r2SCAN run on monoclinic hafnium(IV) oxide (space group P21/c), Zr_Hf-C_O associate, charge +3, at a 3-fold site of O, C1 symmetry, local vibrational mode: the highest of 2 finished: KE(defect C)/KE(mode) = 0.60, squared amplitude of the normalised mass-weighted eigenvector on one O atom at a distance of 1.39 Å from the defect C = 0.30, squared amplitude of the normalised mass-weighted eigenvector on one O atom at a distance of 1.41 Å from the defect C = 0.08
rev-vdW-DF2 run on CH3N(C)CCHN(CH2)CH2 adsorbed on Ni-terminated δ-Ni2Si(100) (axes b < a < c) finished: adsorbate net charge from Bader charge analysis = -1.18 e, ΔWF on adsorption, 1.05 nm² per adsorbate = -1.01 eV, ω_max of the adsorbate (harmonic) = 3064 cm⁻¹
r2SCAN+rVV10 run on atomic O adsorbed on GaN(0001), with H on three in four of the top Ga atoms, coverage 0.95 per nm² (remark: the slab has an unscreened polarization field; at best metastable, as a reacted form is lower in r2SCAN+rVV10; a bond of the surface opens) finished: shortest O-Ga bond length between adsorbate and surface = 1.78 Å, shortest O-N bond length between adsorbate and surface = 1.55 Å
ωB97M-V//ωB97X-D3(BJ) run on gas-phase dissociation AlH(SiMe3)⁺ → AlH + SiMe3⁺ (remark: not checked against measurements) finished: 0 K dissociation energy = 1.56 eV
r2SCAN-D4//PBE0-D3(BJ) run on gas-phase reaction Ti(NMe2)3(Me-amd) → Ti(NMe2)2(Me-amd) + NMe2, Me-amd: N,N'-dimethylacetamidinato (remark: not checked against measurements) finished: ΔH_diss(298 K) of the bond = 273.1 kJ mol⁻¹
r2SCAN on r2SCAN+rVV10 geometries run on a free-standing (001) film of 6 cation layers cut from polar orthorhombic (Pca21) HfO2, polar axis c, 1×2 cell, with 2 × (OH⁻ added on the positive face and H⁺ added on the negative face), doped with 2 Al for Hf and 1 O vacancy per 52 Å² cell, dopants in the outermost cation layer at the polarization's positive face (remark: not checked against measurements; includes a lasting rearrangement of the host; sensitive to the arrangement of H) finished: change in E_vac(positive polar face) − E_vac(negative polar face) due to doping = -0.96 eV
RPBE on r2SCAN geometries run on tungsten silicide (space group I4/mmm), Pt_i diffusion (remark: not checked against measurements) finished: migration energy in the (001) plane = 3.46 eV, upper bound on the 3D migration barrier = 3.83 eV
r2SCAN with HSE06 band edges + a polaron self-interaction correction run on zinc-blende cadmium monosulfide, Ag_Cd (remark: less sure for a partly filled d or f shell; may be too deep; this method missed its lab check) finished: (0/-) acceptor level above the valence band = 0.91 eV, (0/-) acceptor level below the conduction band = 1.20 eV [observed: CdS (P63mc): defect level above the valence band 260 meV, or 0.26 eV (for Ag, acceptor)]